DFT results

K1 Li1 N2 Zr1 (space group P-4m2, no. 115) was studied in PET-OMat-S (machine-learned potential), where its isotropic shear modulus μ (Hill approximation) equals 23.78 GPa, its E_VRH equals 62.49 GPa, its C11 equals 132.2 GPa, its C12 equals 57.25 GPa, its C13 equals 21.37 GPa and its C33 equals 74.07 GPa. Within PBE+D3(BJ), Ag1 As1 S2 (space group R-3m, no. 166) is found to have an isotropic shear modulus μ (Hill approximation) of 28.90 GPa, an E_VRH of 77.64 GPa, a C11 of 139.2 GPa, a C12 of 53.05 GPa and a C13 of 64.67 GPa.